First-principles data

We ran rVV10 on a neutral selenium-on-tin antisite (Se(Sn)) (site 2 of 2) in monoclinic TiSn2PtSe8 (P2/m) (24-atom cell, from the pure elements) and found that its defect formation energy is 1.31 eV.